Computed values

At the PET-OMat-S (machine-learned potential) level, Cs₂ZnS₂ (#72) shows a V/N of 33.4 A^3/atom.
According to rev-vdW-DF2, GeBi₂As₂I₂ (#166) has a V/N of 30.3 A^3/atom.